{"compound": "Ag2 Ca1 La1", "space_group": "P4/mmm", "method": "r2SCAN", "density of electronic states at εF [per eV per atom]": 0.69}
{"compound": "Ti4CuGa3", "space_group": "P4/mmm", "method": "r2SCAN", "density of electronic states at εF [per eV per atom]": 0.46}
{"compound": "Zr6FeNi", "space_group": "Amm2", "method": "r2SCAN", "density of electronic states at εF [per eV per atom]": 1.02}
{"compound": "Mn3SnN antiperovskite", "method": "r2SCAN", "density of electronic states at εF [per eV per atom]": 0.32}
{"compound": "Au1 Sn1", "space_group": "Fm-3m", "method": "r2SCAN", "density of electronic states at εF [per eV per atom]": 0.43}
{"compound": "In1 S2 Zr1", "space_group": "R-3m", "method": "r2SCAN+rVV10", "density of electronic states at εF [per eV per atom]": 0.44}
{"compound": "Ti2Fe2IrPtGa2", "space_group": "P-4m2", "method": "r2SCAN", "density of electronic states at εF [per eV per atom]": 0.27}
{"compound": "As3 Rh4 Sr2 Ti1", "space_group": "P-4m2", "method": "r2SCAN", "density of electronic states at εF [per eV per atom]": 0.53}
{"compound": "In1 Sc2 Sn3", "space_group": "I4_1/amd", "method": "r2SCAN", "density of electronic states at εF [per eV per atom]": 0.41}
{"compound": "Ag5 Ba2 Zn5", "space_group": "Pmmm", "method": "r2SCAN", "density of electronic states at εF [per eV per atom]": 0.44}
{"compound": "S6 Sn1 V3", "space_group": "P6_322", "method": "r2SCAN", "density of electronic states at εF [per eV per atom]": 0.38}
{"compound": "Cu3 Hf1 Se4", "space_group": "P-43m", "method": "r2SCAN", "density of electronic states at εF [per eV per atom]": 0.96}
{"compound": "Cr1 Ga2 Mo5", "space_group": "P-4m2", "method": "r2SCAN", "density of electronic states at εF [per eV per atom]": 0.45}
{"compound": "Al2 Er3 Ni6", "space_group": "Im-3m", "method": "r2SCAN", "density of electronic states at εF [per eV per atom]": 0.51}
{"compound": "Au2 In2 Y3", "space_group": "Cmmm", "method": "r2SCAN", "density of electronic states at εF [per eV per atom]": 0.56}
{"compound": "Sc5Rh6In", "space_group": "Immm", "method": "r2SCAN", "density of electronic states at εF [per eV per atom]": 0.22}
{"compound": "Cl3 Rh1 Sr4", "space_group": "P2/c", "method": "r2SCAN+rVV10", "density of electronic states at εF [per eV per atom]": 0.19}
{"compound": "Cr1 V2 W5", "space_group": "Pbam", "method": "r2SCAN", "density of electronic states at εF [per eV per atom]": 0.37}
{"compound": "Ga5 La1 Pd1", "space_group": "P4/mmm", "method": "r2SCAN", "density of electronic states at εF [per eV per atom]": 0.41}
{"compound": "Ba3 Bi2 In4", "space_group": "C2/m", "method": "r2SCAN+rVV10", "density of electronic states at εF [per eV per atom]": 0.20}
{"compound": "SrAuGa3", "space_group": "Cmcm", "method": "r2SCAN", "density of electronic states at εF [per eV per atom]": 0.32}
{"compound": "Cr4 Ir7 Rh1", "space_group": "P-1", "method": "r2SCAN", "density of electronic states at εF [per eV per atom]": 0.77}
{"compound": "Ru4 Ti3 Zn1", "space_group": "R-3m", "method": "r2SCAN", "density of electronic states at εF [per eV per atom]": 0.59}
{"compound": "F12 K5 Np2", "space_group": "P-1", "method": "r2SCAN+U", "density of electronic states at εF [per eV per atom]": 0.46}
{"compound": "La4Ni2Ag3", "space_group": "P2/m", "method": "r2SCAN", "density of electronic states at εF [per eV per atom]": 0.79}
{"compound": "Al1 Hf1 Mn8 Zr2", "space_group": "P3m1", "method": "r2SCAN", "density of electronic states at εF [per eV per atom]": 0.65}
{"compound": "Ba1 La1 Pd1 Se3", "space_group": "Cmcm", "method": "r2SCAN+rVV10", "density of electronic states at εF [per eV per atom]": 0.74}
{"compound": "Pd9CuBi2", "space_group": "P4/mmm", "method": "r2SCAN", "density of electronic states at εF [per eV per atom]": 0.68}
{"compound": "Ca2 Ga4 Pt3 Sn1", "space_group": "P-4m2", "method": "r2SCAN", "density of electronic states at εF [per eV per atom]": 0.42}
{"compound": "Al1 In2 Ir2 Ni1 Zr3", "space_group": "Amm2", "method": "r2SCAN", "density of electronic states at εF [per eV per atom]": 0.41}
{"compound": "Y7SbAs5", "space_group": "Cmcm", "method": "r2SCAN+rVV10", "density of electronic states at εF [per eV per atom]": 0.28}
{"compound": "As4 Cr1 Pd3 Sr2", "space_group": "P-4m2", "method": "r2SCAN", "density of electronic states at εF [per eV per atom]": 0.50}